Simulation summary

Q: What does DFT (PBEsol) give for Ho5Tl2Sb2 (Cmce) (remark: 4f moments left out)?
A: The magnetic moment per atom is 0.00 μ_B/atom.

Q: What does r2SCAN meta-GGA give for La2MgGeO6 (R-3, No. 148)?
A: The magnetic moment per atom is 0.00 μ_B/atom.

Q: What does r2SCAN meta-GGA give for beta-Mg2P2O7 (C2/m)?
A: The magnetic moment per atom is 0.00 μ_B/atom.

Task: estimate the r2SCAN meta-GGA result for Na2Pt3Al9 (Cmcm, No. 63).
Answer: magnetic moment per atom 0.00 μ_B/atom

Q: What does HSE06 hybrid DFT give for La3GaSe6 (Cmc21)?
A: The magnetic moment per atom is 0.00 μ_B/atom.

Q: What does vdW-DF3-opt2 give for Rb2Zn2O3 (C2/m, No. 12)?
A: The magnetic moment per atom is 0.00 μ_B/atom.

Task: estimate the r2SCAN+D4 result for Th4C3 (R-3m, No. 166) (remark: the magnetic order is undecided).
Answer: magnetic moment per atom 0.08 μ_B/atom

Q: What does r2SCAN+D4 give for Ge2SiAs3 (C2/m, No. 12)?
A: The magnetic moment per atom is 0.00 μ_B/atom.